r2SCAN ΔSCF on r2SCAN+rVV10 geometries predicts that a surface Al atom (bonded to 4 O, and to N of the adsorbate; 1.6 Å below the adsorbate-free surface's top heavy atom) beside intact adsorbed aniline on hydroxylated α-Al2O3(0001) substrate with 5.1 × 10¹⁴ terminal and 5.1 × 10¹⁴ bridging OH groups per cm² (0.73 nm⁻² coverage) (remark: its calibration, in a metal, may not carry over; at best metastable, as a reacted form is lower; a bond of the surface opens) has a binding energy E_b of the aluminum 2p3/2 level with respect to the vacuum level of the surface without adsorbates (calibrated to one measured line) of 80.34 eV.